r2SCAN run on tetragonal Ag2PdF6 (P4_2/mnm, no. 136) finished: electric field gradient (EFG) V_zz at silver nuclei = -0.156 ×10²¹ V/m², quadrupole asymmetry parameter for silver = 0.50
r2SCAN run on Mg2AgGa (P4/mmm) finished: DOS(E_F) = 0.31 per eV per atom